Compound & Symmetry & Functional & Lowest zone-center optical phonon frequency (negative if imaginary) [cm^-1] \\
\hline
Ba2SH2 & I4/mmm & PET-MAD-S 1.6 (machine-learned potential) & 77.49 \\